Computed values

| Compound | Space group | System | Method | Remark | Result | measured |
|---|---|---|---|---|---|---|
| GaAl2N3 | Cmc21 | temperature: 600, bands: hse06, carriers: holes, doping: 19 | AMSET without the carriers' screening of phonons (r2SCAN's bands fitted to HSE06's, with spin-orbit coupling) | - | μp at 600 K from AMSET 8 cm² V⁻¹ s⁻¹; second-best-axis μp at 600 K computed with AMSET 4 cm² V⁻¹ s⁻¹; fraction of hole scattering due to polar phonons in the pure crystal at 600 K 86 %; intrinsic hole–polar-phonon scattering rate at 600 K 120.7 per ps; μp from AMSET at 600 K and 10¹⁹ holes/cm³ 6 cm² V⁻¹ s⁻¹; AMSET electrical conductivity at 600 K for a hole concentration of 10¹⁹ cm⁻³ 9 S/cm | - |
| Nb2Ru6B | Fm-3m, No. 225 | - | r2SCAN+rVV10 | - | Drude plasma frequency for E ∥ a 4.93 eV; plasma frequency ωp along b 4.93 eV; c-axis plasma energy ħω_p 4.93 eV; largest principal plasma frequency 4.93 eV | - |
| InSiTe3(0001) surface | R-3, No. 148 | - | r2SCAN+rVV10 | - | surface energy σ 0.14 J m⁻² | - |
| AgCdGaTe3 | Cc | - | DFT (r2SCAN) | - | incompressibility 43 GPa | - |
| CaRhBi2 | P4/nmm, No. 129 | wavelength: 633, thickness: 10 | DFT-PBEsol | - | minimum plasma frequency over polarization directions 1.98 eV; ratio of the second-largest to the largest principal plasma energy 1; optical reflectivity at a wavelength of 633 nm 69 %; negative of the ratio of the real to the imaginary part of the permittivity at 633 nm 0.89; CIE 1976 lightness (L*) 83; CIE a* 2 | - |
| ZrCu5 | F-43m | - | r2SCAN, for the best-conducting or the mean polarisation | above a zero of ε1 at 0.43 eV that is too damped to count | lowest plasmon energy (best-conducting or mean polarization) 9.99 eV | - |
| Mg5In3 | Fmmm | (001) surface | r2SCAN+rVV10 | - | surface energy σ 0.76 J m⁻² | - |
| HfFe4P2 | P42/mnm, No. 136 | - | DFT (r2SCAN) | - | V/N 12.7 Å³/atom | - |
| Ni4Ga3Ge | R3 | - | r2SCAN, from the Fermi surface | - | average plasma frequency 4.15 eV | - |
| Sr7In3N2(041) surface | Cmmm, No. 65 | - | DFT-PBEsol | - | E_vac − EF 2.51 eV | - |
| BaSn3S4 | Pm, No. 6 | - | Boltzmann equation in r2SCAN+rVV10 | - | fractional contribution of intermode tunnelling to κph at T = 300 K from the phonon Boltzmann equation in r2SCAN 13.81 %; max-to-min anisotropy ratio of the phonon thermal conductivity at 300 K from r²SCAN BTE calculations 1.68; lattice thermal conductivity along the least conductive direction at 300 K (BTE, r2SCAN) 0.91 W m⁻¹ K⁻¹; mean relative phonon linewidth at 300 K (BTE, r2SCAN) 5.38 %; direction-averaged lattice thermal conductivity κL at 300 K from dispersion-corrected r2SCAN 1.16 W m⁻¹ K⁻¹ | - |
| Ti3SiO8 | P-43m, No. 215 | temperature: 300, grain: 20 | DFT-PBEsol | - | κL along the c axis at 300 K from the phonon BTE with PBEsol 3.82 W m⁻¹ K⁻¹ | - |
| A-type yttrium sesquioxide | P-3m1, No. 164 | temperature: 300 | Boltzmann equation in r2SCAN | - | average κL (r2SCAN, 300 K) 5.78 W m⁻¹ K⁻¹; lattice thermal conductivity along the least conductive direction at 300 K (BTE, r2SCAN) 5.70 W m⁻¹ K⁻¹; max-to-min anisotropy ratio of the phonon thermal conductivity at 300 K from r²SCAN BTE calculations 1.02; mean relative phonon linewidth at 300 K (BTE, r2SCAN) 3.41 %; fractional contribution of intermode tunnelling to κph at T = 300 K from the phonon Boltzmann equation in r2SCAN 5.94 % | Y2O3 (Ia-3): thermal conductivity 13.5 W/(m K) (approximate value) |
| TaAl2 | Pnma, No. 62 | - | DFT (r2SCAN) | - | shear modulus 96 GPa; Young's modulus (Y) 238 GPa | - |
| Ca4Ta2O9 | P-3c1, No. 165 | - | r2SCAN+rVV10 | - | incompressibility 132 GPa | - |
| Sc2CoGa8 | P4/mmm | (113) surface, no spin | DFT (r2SCAN) | - | surface energy σ 1.14 J m⁻² | - |
| Cu2CdSnTe3S(001) surface | Cm, No. 8 | - | r2SCAN+rVV10 | - | surface energy σ 0.42 J m⁻² | - |
| NiTiF6 | R-3 | - | r2SCAN+U | - | total magnetic moment per atom 0.00 μ_B/atom | - |
| Sc5GeSe5 | C2/m, No. 12 | - | r2SCAN+rVV10 | - | formation enthalpy -1.80 eV per atom | - |
| Hf4CN3 | R-3m, No. 166 | - | DFT (r2SCAN) | - | incompressibility 271 GPa | - |
| NbO(AsO4) | P4/n, No. 85 | - | DD-RSH-CAM with spin-orbit coupling | - | calculated excess of the smallest direct bandgap over the fundamental bandgap at the DD-RSH-CAM level 0.23 eV | - |
| CsYZnTe3 | Cmcm, No. 63 | - | AMSET without the carriers' screening of phonons (r2SCAN's bands fitted to HSE06's, with spin-orbit coupling) | - | AMSET electron drift mobility at T = 900 K 6 cm² V⁻¹ s⁻¹; AMSET-calculated power factor (PF) at 900 K, maximised over electron concentration 5.9 μW/(cm K²); thermoelectric power from AMSET for 10¹⁹ electrons/cm³ at 900 K -436 μV K⁻¹; maximum n-type thermoelectric figure of merit at 900 K for an assumed κL 0.43; AMSET electron mobility along the second-best axis at 900 K 2 cm² V⁻¹ s⁻¹; polar optical phonon scattering rate of electrons in the pure crystal at 900 K 455.8 per ps | - |
| NbReSi | Ima2, No. 46 | - | DFT (r2SCAN) | - | shear modulus 114 GPa; Young's modulus (Y) 299 GPa | - |
| strontium yttrium tantalate (Sr2YTaO6) | I4/m, No. 87 | - | hybrid DFT (HSE06) | - | formation enthalpy -3.27 eV per atom | - |